{"compound": "chalcopyrite ZnGeAs2", "space_group": "I-42d, no. 122", "system": "S atom occupying an As lattice site, 1/16 substitution", "method": "PBE", "unit-cell edge length a [Å]": 5.762, "lattice parameter c [Å]": 11.35, "average distance from the dopant site to its 4 nearest neighbors [Å]": 2.485, "relative change in volume per atom [%]": 0.208}